Relaxed structures from a DFT study of these cases:
- C on N's site with added H near the interface of SiO2 on the polar faces of GaN
- C on N's site near the interface of SiO2 on the polar faces of GaN

They can include metastable forms and reference structures, such as a clean host or a free molecule. Learned potentials proposed many of the starting structures, and made any amorphous part.

A periodic cell (CGa79H7N74O73Si33), relaxed in r2SCAN:
267
Lattice="11.4786 0 0 -0.4415 11.4701 0 0.483 -0.349 25.1699" pbc="T T T"
N 2.287 8.865 0.428
N 8.448 7.216 0.506
N 4.585 11.13 0.596
N 9.368 4.195 0.693
N 6.237 4.894 0.738
N 3.208 5.747 0.707
N 0.102 6.493 0.704
N 5.4 8.027 0.678
N 1.876 0.475 0.844
N 0.995 3.48 0.84
N 10.696 9.576 0.823
N 7.711 10.372 0.836
N 10.303 1.201 0.902
N 7.186 1.938 0.89
N 4.099 2.735 0.956
Ga 4.058 9.365 1.204
Ga 3.707 0.897 1.346
Ga 8.003 5.445 1.263
Ga 1.862 7.077 1.252
Ga 10.241 7.748 1.251
Ga 7.191 8.565 1.314
Ga 1.014 10.104 1.318
Ga 6.748 0.128 1.385
Ga 8.965 2.444 1.434
Ga 2.749 4.005 1.422
Ga 11.109 4.752 1.356
Ga 4.985 6.217 1.36
Ga 0.551 1.717 1.5
Ga 5.869 3.196 1.517
Ga 9.443 10.903 1.493
N 8.045 5.505 3.248
N 1.874 7.063 3.233
N 10.236 7.786 3.238
N 4.071 9.339 3.202
N 6.741 0.134 3.345
N 3.665 0.905 3.328
N 11.134 4.734 3.313
N 4.967 6.274 3.302
N 7.184 8.552 3.261
N 1.006 10.083 3.279
N 0.57 1.688 3.419
N 8.939 2.445 3.384
N 5.856 3.198 3.429
N 2.751 3.981 3.355
N 9.407 10.856 3.416
Ga 3.183 5.78 3.91
Ga 0.099 6.533 3.902
Ga 8.492 7.27 3.933
Ga 5.404 8.081 3.883
Ga 2.334 8.827 3.921
Ga 10.728 9.547 3.948
Ga 1.9 0.388 3.965
Ga 10.276 1.181 4.027
Ga 7.181 1.914 4.015
Ga 4.074 2.692 4
Ga 0.985 3.485 3.995
Ga 9.362 4.249 3.962
Ga 6.301 5.005 3.963
Ga 7.626 10.326 3.969
Ga 4.531 11.096 3.954
N 5.418 8.098 5.848
N 1.889 0.385 5.921
N 0.989 3.466 5.929
N 9.358 4.246 5.902
N 6.26 5.019 5.905
N 3.177 5.766 5.853
N 0.105 6.526 5.878
N 8.488 7.28 5.886
N 2.34 8.833 5.887
N 10.737 9.556 5.902
N 7.63 10.332 5.925
N 4.537 11.108 5.92
N 10.28 1.167 5.973
N 7.165 1.93 5.957
N 4.074 2.702 5.956
Ga 4.925 6.323 6.416
Ga 2.743 3.996 6.549
Ga 11.129 4.732 6.534
Ga 1.878 7.045 6.499
Ga 10.245 7.789 6.548
Ga 9.411 10.823 6.549
Ga 6.751 0.135 6.566
Ga 3.644 0.903 6.559
Ga 0.588 1.676 6.567
Ga 8.938 2.462 6.552
Ga 5.852 3.238 6.569
Ga 8.023 5.505 6.622
Ga 7.187 8.55 6.566
Ga 4.1 9.332 6.559
Ga 1.004 10.083 6.572
H 5.806 5.99 8.416
N 4.888 6.442 8.396
N 1.936 7.034 8.432
N 6.767 0.109 8.529
N 3.638 0.898 8.516
N 0.62 1.662 8.528
N 8.943 2.421 8.484
N 5.838 3.158 8.533
N 2.744 3.998 8.497
N 11.172 4.699 8.482
N 10.267 7.798 8.505
N 7.205 8.575 8.539
N 4.111 9.347 8.539
N 9.447 10.803 8.502
C 8.001 5.492 8.591
N 1.018 10.084 8.552
Ga 10.287 1.158 9.029
Ga 0.156 6.513 9.007
Ga 7.199 1.879 9.143
Ga 4.048 2.706 9.098
Ga 9.397 4.218 9.146
Ga 2.335 8.789 9.139
Ga 4.542 11.14 9.135
Ga 1.908 0.382 9.227
Ga 0.994 3.45 9.191
Ga 3.211 5.753 9.168
Ga 8.502 7.256 9.23
Ga 5.466 8.12 9.206
Ga 10.753 9.53 9.21
Ga 7.694 10.332 9.177
Ga 6.546 4.644 9.498
N 10.254 1.168 10.911
N 0.243 6.508 10.877
N 4.011 2.734 10.986
N 7.145 1.937 11.103
N 9.393 4.181 11.118
N 3.265 5.751 11.085
N 2.386 8.784 11.09
N 7.759 10.353 11.132
N 4.55 11.134 11.126
N 0.935 3.417 11.222
N 8.532 7.269 11.238
N 5.501 8.038 11.226
N 1.937 0.387 11.29
N 10.809 9.476 11.258
N 6.247 4.885 11.391
Ga 4.135 9.324 11.499
Ga 11.136 4.827 11.63
Ga 6.82 0.135 11.722
Ga 3.745 1.015 11.748
Ga 0.453 1.563 11.715
Ga 8.948 2.397 11.696
Ga 10.374 7.589 11.689
Ga 9.558 10.894 11.698
Ga 5.728 3.05 11.838
Ga 2.746 3.989 11.806
Ga 8.079 5.447 11.84
Ga 1.919 6.982 11.779
Ga 7.292 8.608 11.914
Ga 1.108 10.017 11.922
Ga 4.932 6.255 11.972
O 10.679 6.03 13.088
O 10.976 0.309 13.21
O 4.894 2.012 13.261
H 2.774 3.975 13.332
H 1.745 6.902 13.292
O 6.667 -0.162 13.468
O 8.951 1.97 13.461
O 8.23 5.297 13.624
O 7.399 8.928 13.709
O 1.511 9.763 13.664
O 4.813 6.384 13.793
Si 9.843 0.909 14.281
Si 9.662 5.574 14.285
Si 7.086 10.35 14.43
O 8.517 11.102 14.778
Si 4.989 2.416 14.858
O 6.088 3.631 14.893
O 3.182 8.079 14.94
O 10.187 4.24 15.001
Si 2.409 9.5 14.96
O 3.569 10.649 14.982
Si 3.95 6.67 15.133
O 2.839 5.478 15.331
O 9.675 6.827 15.312
O 3.54 2.907 15.37
O 10.604 1.662 15.494
O 1.015 3.473 15.709
O 6.117 10.232 15.738
O 5.468 1.196 15.789
Si 10.926 3.183 15.966
Si 2.518 4.018 15.953
Si 4.758 11.075 16.008
O 7.401 5.848 16.055
Si 6.812 4.318 16.18
O 1.541 9.583 16.309
O 4.811 6.777 16.544
Si 8.553 6.95 16.459
O 7.941 3.3 16.718
O 8.21 8.527 16.664
O 10.509 9.898 16.87
O 5.653 4.44 17.315
O 10.384 3.334 17.504
O 2.649 4.12 17.536
Si 0.503 9.61 17.519
Si 9.03 9.664 17.5
O 4.244 10.799 17.514
O 8.108 10.98 17.696
Si 5.295 5.933 17.866
O 9.145 6.482 17.89
Si 8.847 3.203 18.069
O 0.529 8.184 18.311
O 0.926 10.811 18.541
O 6.625 6.433 18.698
O 8.587 1.823 18.85
Si 2.766 4.882 18.936
O 4.088 5.827 18.93
Si 4.883 -0.166 19.04
Si 8.015 0.323 19.011
O 9.383 9.204 19.021
O 8.384 4.369 19.107
Si 8.158 5.978 19.077
O 6.424 0.294 19.164
O 1.477 5.822 19.204
O 3.991 1.171 19.284
Si 1.001 7.316 19.6
O 2.913 3.676 19.981
O 4.036 10.061 20.025
Si 1.201 -0.12 20.069
O 1.643 1.423 20.284
Si 3.127 2.113 20.295
O 2.273 8.068 20.251
Si 9.441 10.112 20.371
O 8.151 11.079 20.355
O 8.61 6.633 20.474
O 10.7 11.117 20.485
O 11.244 7.14 20.656
Si 2.875 9.396 20.955
O 1.69 10.491 21.067
Si 9.786 7.373 21.309
O 9.501 8.96 21.488
O 3.957 2.197 21.675
O 5.352 0.041 22.324
O 3.245 8.951 22.48
Si 4.831 1.475 22.805
O 9.674 6.761 22.832
O 5.733 8.963 23.393
O 4.914 4.471 23.497
O 11.059 4.585 23.529
O 2.32 5.049 23.547
O 1.117 7.65 23.495
O 6.044 2.238 23.574
O 9.768 2.228 23.61
O 8.358 4.417 23.62
O 6.974 6.568 23.646
O 1.115 1.2 23.724
O 7.786 -0.241 23.79
O 4.275 6.913 23.789
O 8.318 8.642 23.825
Si 2.275 8.711 23.778
Ga 5.599 10.702 23.772
O 9.91 10.658 23.817
O 3.695 1.024 23.944
Ga 0.751 5.901 23.914
Si 8.528 7.056 23.938
O 1.615 10.204 23.872
Si 9.784 3.769 24.038
Ga 6.599 4.008 23.96
Ga 10.851 0.899 24.099
Si 3.77 5.387 24.078
Si 5.733 7.563 24.076
Si 8.443 10.178 24.235
Si 2.301 0.282 24.253
H 7.641 1.554 25.034
H 1.483 3.073 24.986
H 11.125 9.35 24.976
H 4.666 2.408 25.111

A periodic cell (CGa79H7N74O73Si33), relaxed in r2SCAN:
267
Lattice="11.4786 0 0 -0.4415 11.4701 0 0.483 -0.349 25.1699" pbc="T T T"
N 2.311 8.85 0.431
N 8.466 7.203 0.507
N 4.601 11.115 0.599
N 9.389 4.183 0.694
N 6.257 4.883 0.739
N 3.23 5.735 0.71
N 0.126 6.481 0.71
N 5.418 8.014 0.679
N 1.895 0.463 0.842
N 1.017 3.469 0.844
N 10.717 9.564 0.82
N 7.728 10.358 0.84
N 10.322 1.189 0.902
N 7.205 1.926 0.892
N 4.118 2.724 0.961
Ga 4.08 9.348 1.215
Ga 3.726 0.884 1.346
Ga 8.023 5.433 1.266
Ga 1.888 7.063 1.262
Ga 10.261 7.735 1.25
Ga 7.205 8.55 1.321
Ga 1.036 10.09 1.313
Ga 6.765 0.116 1.384
Ga 8.984 2.432 1.434
Ga 2.771 3.998 1.432
Ga 11.13 4.74 1.358
Ga 5.005 6.205 1.366
Ga 0.571 1.704 1.498
Ga 5.888 3.187 1.52
Ga 9.462 10.889 1.491
N 1.904 7.043 3.245
N 10.259 7.771 3.237
N 4.099 9.314 3.215
N 6.759 0.119 3.343
N 3.686 0.887 3.326
N 11.155 4.72 3.315
N 8.068 5.491 3.25
N 4.992 6.254 3.304
N 7.195 8.534 3.271
N 1.03 10.066 3.275
N 0.591 1.674 3.418
N 8.959 2.432 3.386
N 5.876 3.186 3.432
N 2.774 3.975 3.364
N 9.425 10.841 3.413
Ga 3.225 5.767 3.945
Ga 0.125 6.519 3.901
Ga 8.513 7.257 3.933
Ga 5.422 8.044 3.921
Ga 2.356 8.811 3.925
Ga 10.75 9.534 3.941
Ga 1.921 0.372 3.959
Ga 10.296 1.165 4.021
Ga 7.197 1.898 4.009
Ga 4.091 2.676 3.997
Ga 1.008 3.472 3.993
Ga 9.382 4.236 3.963
Ga 6.322 4.995 3.976
Ga 7.642 10.309 3.966
Ga 4.55 11.075 3.955
N 1.906 0.37 5.914
N 7.183 1.908 5.95
N 4.085 2.682 5.946
N 1.01 3.452 5.927
N 9.386 4.229 5.91
N 6.306 4.995 5.91
N 3.235 5.754 5.891
N 0.133 6.511 5.878
N 8.514 7.273 5.883
N 5.435 8.04 5.894
N 2.36 8.818 5.889
N 10.759 9.545 5.893
N 7.643 10.314 5.921
N 4.553 11.079 5.921
N 10.298 1.149 5.971
Ga 8.951 2.437 6.529
Ga 11.161 4.72 6.52
Ga 1.914 7.028 6.501
Ga 10.27 7.78 6.536
Ga 9.423 10.8 6.536
Ga 6.764 0.116 6.562
Ga 3.662 0.884 6.552
Ga 0.61 1.661 6.558
Ga 5.864 3.218 6.554
Ga 2.764 3.985 6.554
Ga 8.053 5.506 6.627
Ga 4.994 6.259 6.574
Ga 7.201 8.534 6.572
Ga 4.123 9.298 6.569
Ga 1.025 10.069 6.568
N 1.927 7.03 8.43
N 6.771 0.128 8.52
N 3.652 0.882 8.506
N 0.628 1.648 8.52
N 8.949 2.408 8.488
N 5.828 3.205 8.5
N 2.731 3.993 8.498
N 11.18 4.682 8.496
N 4.969 6.261 8.538
N 10.287 7.804 8.491
N 7.203 8.571 8.539
N 4.136 9.299 8.547
N 1.032 10.081 8.548
N 9.447 10.785 8.488
C 8.036 5.5 8.616
Ga 10.301 1.13 8.996
Ga 9.377 4.214 8.965
Ga 0.158 6.515 8.994
Ga 7.151 1.94 9.107
Ga 4.056 2.708 9.064
Ga 2.345 8.778 9.131
Ga 4.555 11.113 9.117
Ga 1.924 0.376 9.223
Ga 1.006 3.43 9.188
Ga 6.272 4.973 9.242
Ga 3.215 5.761 9.174
Ga 8.522 7.276 9.201
Ga 5.478 8.005 9.198
Ga 10.767 9.53 9.199
Ga 7.682 10.335 9.164
N 10.269 1.13 10.876
N 0.232 6.526 10.863
N 3.996 2.743 10.953
N 7.099 1.925 11.059
N 3.221 5.755 11.103
N 2.38 8.789 11.085
N 7.748 10.369 11.121
N 4.532 11.131 11.11
N 0.92 3.411 11.22
N 8.526 7.309 11.211
N 5.495 8.038 11.234
N 1.939 0.395 11.287
N 6.189 4.944 11.298
N 10.815 9.474 11.252
N 9.374 4.149 11.416
Ga 4.134 9.319 11.472
Ga 8.894 2.24 11.606
Ga 11.203 4.867 11.629
Ga 6.781 0.13 11.698
Ga 3.752 1.033 11.738
Ga 0.448 1.555 11.719
Ga 5.723 3.111 11.745
Ga 10.363 7.599 11.69
Ga 9.557 10.867 11.686
Ga 2.744 3.986 11.799
Ga 7.941 5.547 11.776
Ga 1.909 7.003 11.786
Ga 7.271 8.632 11.903
Ga 1.114 10.026 11.917
Ga 4.896 6.264 11.975
H 9.32 4.074 12.452
O 10.683 6.09 13.087
O 10.97 0.325 13.194
O 4.894 2.051 13.22
H 2.743 3.949 13.325
H 1.702 6.94 13.295
O 8.941 1.973 13.407
O 6.664 -0.135 13.452
O 8.213 5.402 13.573
O 7.4 8.955 13.699
O 1.485 9.78 13.665
O 4.796 6.398 13.8
Si 9.83 0.929 14.256
Si 9.636 5.658 14.27
Si 7.079 10.376 14.416
Si 4.971 2.446 14.819
O 8.511 11.127 14.768
O 6.072 3.661 14.874
O 3.167 8.102 14.936
O 10.134 4.287 14.952
Si 2.394 9.522 14.955
O 3.555 10.672 14.966
Si 3.936 6.695 15.136
O 3.519 2.936 15.337
O 2.821 5.509 15.341
O 9.657 6.883 15.319
O 10.577 1.716 15.453
O 0.981 3.532 15.669
O 6.107 10.264 15.722
O 5.443 1.226 15.757
Si 10.892 3.239 15.926
Si 2.496 4.041 15.937
O 7.397 5.858 16.044
Si 4.744 11.105 15.988
Si 6.79 4.334 16.169
O 1.534 9.609 16.308
O 4.801 6.805 16.545
Si 8.528 6.974 16.465
O 7.91 3.305 16.705
O 8.178 8.547 16.678
O 10.497 9.896 16.859
O 5.632 4.46 17.302
O 10.355 3.382 17.465
O 2.618 4.109 17.525
Si 0.491 9.615 17.515
Si 9.021 9.677 17.5
O 4.239 10.822 17.496
O 8.107 10.999 17.689
Si 5.275 5.949 17.861
O 9.126 6.499 17.89
Si 8.827 3.221 18.05
O 0.524 8.181 18.292
O 0.903 10.81 18.548
O 6.605 6.445 18.695
O 8.589 1.84 18.834
Si 2.745 4.875 18.925
O 4.062 5.828 18.915
Si 4.88 -0.158 19.027
Si 8.012 0.341 19.004
O 9.382 9.222 19.02
O 8.36 4.381 19.092
Si 8.138 5.989 19.076
O 6.421 0.306 19.154
O 1.457 5.816 19.197
O 3.984 1.174 19.276
Si 0.992 7.317 19.587
O 2.905 3.673 19.973
O 4.032 10.063 20.006
Si 1.196 -0.124 20.079
O 2.271 8.065 20.23
O 1.646 1.417 20.297
Si 3.127 2.112 20.296
O 8.149 11.099 20.348
Si 9.433 10.123 20.375
O 8.598 6.637 20.472
O 10.698 11.118 20.508
O 11.232 7.155 20.642
Si 2.878 9.388 20.94
O 1.691 10.48 21.066
Si 9.777 7.378 21.304
O 9.479 8.963 21.485
O 3.974 2.194 21.667
O 5.361 0.033 22.326
O 3.259 8.93 22.459
Si 4.845 1.471 22.802
O 9.68 6.758 22.823
O 5.742 8.953 23.395
O 4.934 4.466 23.497
O 11.074 4.584 23.531
O 1.14 7.638 23.495
O 6.061 2.231 23.569
O 9.79 2.221 23.609
O 8.377 4.41 23.623
O 2.339 5.032 23.551
O 6.986 6.556 23.646
O 1.13 1.18 23.72
O 7.799 -0.254 23.794
O 4.286 6.905 23.791
O 8.327 8.629 23.831
Si 2.304 8.694 23.772
O 9.923 10.645 23.82
Ga 5.611 10.692 23.773
O 3.709 1.027 23.943
Ga 0.775 5.89 23.92
Si 8.54 7.043 23.939
O 1.652 10.191 23.869
Si 9.804 3.761 24.039
Ga 6.617 4 23.962
Ga 10.866 0.887 24.099
Si 3.788 5.375 24.082
Si 5.746 7.553 24.078
Si 8.456 10.164 24.24
Si 2.321 0.271 24.252
H 7.659 1.545 25.035
H 1.51 3.065 24.99
H 11.145 9.336 24.973
H 4.681 2.399 25.116

A periodic cell (CGa79H7N74O73Si33), relaxed in r2SCAN:
267
Lattice="11.4786 0 0 -0.4415 11.4701 0 0.483 -0.349 25.1699" pbc="T T T"
N 2.305 8.839 0.431
N 8.462 7.192 0.507
N 4.595 11.101 0.589
N 9.384 4.176 0.687
N 6.251 4.873 0.738
N 3.224 5.728 0.706
N 0.12 6.472 0.707
N 5.414 8.004 0.675
N 1.887 0.453 0.838
N 1.008 3.46 0.837
N 10.711 9.553 0.819
N 7.727 10.344 0.836
N 10.32 1.177 0.893
N 7.2 1.914 0.886
N 4.108 2.715 0.959
Ga 4.075 9.336 1.213
Ga 3.719 0.87 1.331
Ga 8.017 5.422 1.263
Ga 1.88 7.054 1.261
Ga 10.256 7.725 1.251
Ga 7.2 8.538 1.32
Ga 1.03 10.08 1.312
Ga 6.76 0.099 1.369
Ga 8.983 2.422 1.419
Ga 2.759 3.992 1.424
Ga 11.123 4.732 1.357
Ga 4.999 6.196 1.362
Ga 0.566 1.696 1.494
Ga 5.881 3.175 1.512
Ga 9.458 10.88 1.488
N 8.058 5.482 3.247
N 1.897 7.035 3.247
N 10.252 7.763 3.238
N 4.093 9.302 3.217
N 6.754 0.096 3.326
N 3.676 0.868 3.311
N 11.145 4.715 3.312
N 4.984 6.247 3.303
N 7.189 8.521 3.271
N 1.021 10.057 3.274
N 0.587 1.669 3.414
N 8.963 2.426 3.367
N 5.868 3.168 3.429
N 2.759 3.975 3.356
N 9.421 10.834 3.411
Ga 3.217 5.763 3.947
Ga 0.118 6.511 3.906
Ga 8.507 7.247 3.934
Ga 5.417 8.035 3.924
Ga 2.348 8.803 3.926
Ga 10.742 9.526 3.945
Ga 4.547 11.066 3.947
Ga 1.911 0.362 3.957
Ga 10.293 1.159 4.02
Ga 7.21 1.871 3.97
Ga 4.065 2.661 3.96
Ga 0.995 3.468 3.995
Ga 9.374 4.229 3.961
Ga 6.312 4.985 3.964
Ga 7.641 10.296 3.965
N 1.894 0.364 5.913
N 7.204 1.868 5.9
N 4.042 2.664 5.907
N 0.995 3.455 5.928
N 9.368 4.229 5.902
N 6.281 4.959 5.907
N 3.233 5.756 5.9
N 0.127 6.507 5.881
N 8.505 7.259 5.885
N 5.432 8.028 5.905
N 2.352 8.814 5.891
N 10.751 9.54 5.899
N 7.647 10.299 5.921
N 4.552 11.076 5.916
N 10.295 1.149 5.967
Ga 5.842 3.134 6.398
Ga 3.648 0.872 6.544
Ga 8.95 2.444 6.538
Ga 2.748 3.989 6.545
Ga 11.135 4.719 6.543
Ga 1.903 7.026 6.51
Ga 10.264 7.773 6.539
Ga 9.423 10.806 6.546
Ga 6.77 0.099 6.558
Ga 0.6 1.663 6.562
Ga 8.033 5.488 6.622
Ga 4.995 6.245 6.582
Ga 7.203 8.525 6.577
Ga 4.115 9.297 6.562
Ga 1.016 10.066 6.572
N 5.85 3.009 8.364
H 6.377 3.885 8.402
N 1.922 7.046 8.442
N 6.784 0.096 8.521
N 3.659 0.912 8.501
N 0.631 1.665 8.524
N 8.953 2.421 8.47
N 2.738 4.02 8.493
N 11.156 4.699 8.491
N 10.285 7.811 8.496
N 7.208 8.57 8.549
N 4.117 9.338 8.541
N 9.455 10.803 8.5
C 8.011 5.485 8.591
N 4.951 6.318 8.57
N 1.032 10.097 8.553
Ga 10.299 1.161 9.023
Ga 0.152 6.511 9.011
Ga 7.233 1.864 9.137
Ga 4.043 2.736 9.057
Ga 2.336 8.795 9.147
Ga 4.557 11.142 9.123
Ga 1.926 0.395 9.226
Ga 0.989 3.459 9.187
Ga 9.363 4.217 9.167
Ga 3.198 5.785 9.203
Ga 8.541 7.277 9.211
Ga 5.455 8.101 9.206
Ga 10.767 9.543 9.212
Ga 7.702 10.327 9.18
Ga 6.336 5.41 9.511
N 10.259 1.186 10.906
N 4.025 2.781 10.938
N 0.235 6.526 10.883
N 7.147 1.969 11.08
N 9.39 4.196 11.131
N 3.238 5.78 11.13
N 2.388 8.81 11.098
N 7.76 10.378 11.133
N 4.555 11.168 11.11
N 0.933 3.437 11.218
N 8.535 7.29 11.228
N 5.494 8.069 11.249
N 1.956 0.419 11.292
N 10.816 9.498 11.255
N 6.219 5.01 11.394
Ga 4.137 9.363 11.496
Ga 11.133 4.845 11.633
Ga 6.819 0.168 11.717
Ga 3.772 1.066 11.736
Ga 0.459 1.584 11.707
Ga 8.95 2.413 11.694
Ga 5.746 3.134 11.735
Ga 10.372 7.612 11.693
Ga 9.561 10.912 11.696
Ga 2.742 4.008 11.804
Ga 8.08 5.464 11.842
Ga 1.897 7.015 11.802
Ga 7.291 8.631 11.913
Ga 1.113 10.048 11.926
Ga 4.886 6.315 12.052
O 10.671 6.048 13.094
O 10.966 0.319 13.208
O 4.908 2.068 13.207
H 2.776 3.933 13.328
H 1.707 6.963 13.314
O 6.654 -0.158 13.456
O 8.934 1.971 13.453
O 8.224 5.309 13.627
O 7.403 8.94 13.709
O 1.481 9.777 13.672
O 4.784 6.434 13.862
Si 9.831 0.918 14.277
Si 9.656 5.585 14.29
Si 7.077 10.361 14.425
Si 4.984 2.442 14.816
O 8.503 11.116 14.779
O 6.077 3.66 14.882
O 10.186 4.249 14.999
O 3.116 8.092 15.004
Si 2.378 9.529 14.972
O 3.559 10.657 14.959
Si 3.904 6.696 15.193
O 3.532 2.922 15.339
O 9.66 6.832 15.324
O 2.809 5.488 15.365
O 10.589 1.671 15.491
O 5.455 1.213 15.741
O 1.007 3.47 15.732
O 6.102 10.246 15.729
Si 10.914 3.189 15.971
Si 2.512 4.014 15.965
Si 4.744 11.097 15.985
O 7.373 5.867 16.057
Si 6.791 4.335 16.178
O 1.517 9.664 16.319
Si 8.533 6.956 16.465
O 4.768 6.798 16.599
O 7.92 3.316 16.716
O 8.189 8.531 16.674
O 10.484 9.907 16.87
O 5.633 4.45 17.314
O 10.362 3.337 17.505
O 2.668 4.089 17.549
Si 0.477 9.632 17.525
Si 9.009 9.669 17.506
O 4.225 10.833 17.492
O 8.08 10.979 17.7
Si 5.273 5.931 17.896
O 9.122 6.481 17.896
Si 8.825 3.205 18.067
O 0.524 8.19 18.289
O 0.881 10.819 18.569
O 6.606 6.429 18.72
O 8.563 1.823 18.844
Si 2.747 4.864 18.947
Si 4.856 -0.154 19.027
Si 7.989 0.324 19.013
O 4.076 5.799 18.969
O 9.376 9.215 19.026
O 8.365 4.365 19.112
Si 8.141 5.973 19.086
O 6.398 0.3 19.165
O 1.457 5.816 19.175
O 3.959 1.177 19.28
Si 0.99 7.314 19.577
O 2.862 3.667 20.006
O 4.006 10.067 20.003
Si 1.174 -0.13 20.103
O 2.269 8.053 20.23
O 1.631 1.405 20.334
Si 3.108 2.107 20.314
Si 9.418 10.113 20.383
O 8.126 11.079 20.356
O 8.602 6.624 20.481
O 10.674 11.119 20.528
O 11.234 7.148 20.637
Si 2.864 9.38 20.942
O 1.665 10.457 21.079
Si 9.78 7.369 21.306
O 9.476 8.951 21.49
O 3.972 2.189 21.674
O 5.361 0.025 22.32
O 3.254 8.924 22.46
Si 4.844 1.46 22.803
O 9.686 6.748 22.828
O 5.742 8.938 23.384
O 4.929 4.455 23.497
O 11.072 4.569 23.525
O 2.334 5.022 23.55
O 1.136 7.626 23.492
O 6.057 2.221 23.574
O 9.784 2.209 23.608
O 8.374 4.4 23.618
O 6.984 6.542 23.645
O 1.128 1.17 23.711
O 7.794 -0.268 23.794
O 4.283 6.895 23.787
O 8.321 8.615 23.828
Si 2.299 8.683 23.771
O 9.919 10.632 23.813
Ga 5.607 10.676 23.764
O 3.707 1.008 23.942
Ga 0.769 5.88 23.917
Si 8.539 7.031 23.937
O 1.642 10.178 23.87
Si 9.8 3.751 24.033
Ga 6.614 3.992 23.958
Ga 10.863 0.874 24.089
Si 3.783 5.367 24.079
Si 5.744 7.541 24.073
Si 2.315 0.259 24.247
Si 8.453 10.15 24.236
H 7.651 1.535 25.029
H 1.498 3.058 24.983
H 11.14 9.324 24.972
H 4.672 2.394 25.113
